First-principles data

Task: estimate the PBEsol result for the (001) face of NiPd₆Cr₂ [Fmmm] (11.6 Å slab) (remark: not the ground state).
Answer: γ_surf 2.05 J m⁻²

Q: What does HISS give for the (11-20) surface of Ni3C [P6322] (4.5 Å film) (remark: doubtful: it includes the strain energy of another functional's geometry)?
A: The γ_surf is 2.41 J m⁻².

Task: estimate the r2SCAN result for the (100) face of AuZr [P4/nmm] (12.3 Å slab).
Answer: γ_surf 1.91 J m⁻²

Q: What does PET-MAD-S 1.6 (machine-learned potential) give for the (110) face of chalcopyrite CuBSe₂ [I-42d] (7.4 Å slab)?
A: The γ_surf is 0.30 J m⁻².

Q: What does LDA give for the (100) face of Ca₂CdAsBi [Cmc2₁] (8.9 Å slab) (remark: doubtful: it includes the strain energy of another functional's geometry)?
A: The γ_surf is 0.80 J m⁻².

Q: What does PET-OMat-S (machine-learned potential) give for the (100) surface of MoGeSi [P4/nmm] (5.1 Å film)?
A: The γ_surf is 1.87 J m⁻².

Q: What does HISS give for the (100) face of Pt₂LaGe [Pnma] (7.6 Å slab) (remark: doubtful: it includes the strain energy of another functional's geometry)?
A: The γ_surf is 1.48 J m⁻².

Task: estimate the MACE-MPA-0 (machine-learned potential) result for the (100) face of Ti₂HfN₂ [Immm] (9.3 Å slab).
Answer: γ_surf 2.53 J m⁻²

Q: What does r2SCAN give for the (100) face of AlGaIn₃Sb₅ [Imm2] (6.8 Å slab)?
A: The γ_surf is 0.53 J m⁻².

Task: estimate the PET-MAD-S 1.6 (machine-learned potential) result for the (001) face of MgK₂H₃F [Immm] (13.3 Å slab).
Answer: γ_surf 0.16 J m⁻²

Task: estimate the PBEsol result for the (100) face of Pt₂La₂Ca [P4/mbm] (7.9 Å slab).
Answer: γ_surf 0.83 J m⁻²

Task: estimate the HSE06 result for the (001) surface of Ba4InO [I41/a] (9.0 Å film) (remark: doubtful: it includes the strain energy of another functional's geometry).
Answer: γ_surf 0.32 J m⁻²

Task: estimate the r2SCAN result for the (001) face of CrThS₃ [Pnma] (8.8 Å slab) (remark: not the ground state).
Answer: γ_surf 0.83 J m⁻²

Task: estimate the HSE06 result for the (110) surface of TiNb4 [C2/m] (13.0 Å film) (remark: doubtful: it includes the strain energy of another functional's geometry).
Answer: γ_surf 2.48 J m⁻²

Q: What does HSE06 give for the (11-20) face of GaNiLa [P6₃/mmc] (4.3 Å slab) (remark: doubtful: it includes the strain energy of another functional's geometry)?
A: The γ_surf is 1.10 J m⁻².

Task: estimate the r2SCAN result for the (10-10) face of PtPdGe [P6₃mc] (14.2 Å slab).
Answer: γ_surf 1.72 J m⁻²